Simulation summary

Compound  Symmetry  Case  Method  Cell parameter a [angstrom]  Lattice constant c [angstrom]  Mass density [g cm⁻³]  Nearest-neighbor distance averaged over all atoms [angstrom]  Minimum first-shell distance around B [angstrom]  Longest center-to-vertex distance in the B coordination polyhedron [angstrom]  measured
cristobalite-type boron phosphate  I4̄  +1.5% (001) biaxial strain  r2SCAN meta-GGA  4.420  6.606  2.722  1.475  1.465  1.465  BPO4 (tetragonal, I-4): a = 4.34, c = 6.65 Å (grown by chemical transport); unstrained BPO4 (I-4): density 2.81 g/cm³